According to r²SCAN, AlB₆N₄P₃ [R3m, No. 160] (remark: without LO-TO splitting) has a highest zone-center phonon of 1149 cm-1.

According to r²SCAN, AgZn₂InSe₄ [I4̄2m, No. 121] (-1.5% isotropic strain within the (001) plane) has a calculated band gap of 0.92 eV.

According to CAM-B3LYP, CdHg₂BeTe₄ [I4̄, No. 82] has a calculated band gap of 3.46 eV.

At the GGA-PBEsol level, quartz-type germanium dioxide shows a static dielectric constant of 6.4. In the lab, GeO2 (phase not stated) shows a static permittivity of 7.44 (in the basal plane, 298 K, infrared).